Q: What does RPBE give for Tb₄Zn₅Ge₆ (Cmc2₁, orthorhombic) (remark: −0.54 eV on another face)?
A: The relative adsorption energy Ead(H) − Ead(CH₃) at the RPBE level is -0.75 eV.

Task: estimate the RPBE result for CeNi₂GeN (Cmcm, orthorhombic) (remark: −1.33 eV on another face).
Answer: relative adsorption energy Ead(H) − Ead(CH₃) at the RPBE level -1.06 eV